DFT results

rutile GeO2, Mo replacing Ge, charge 0, spin 1, about D2h symmetry, nucleus: Ge with 6 O at 1.86 to 1.92 Å, 2.92 Å from the atom with the most spin, mean of 2 alike by PBEsol on HSE06 geometries → ⁷³Ge NQCC (eQV_zz/h) -19.8 MHz, net spin within the atom's Voronoi cell 0.017 electrons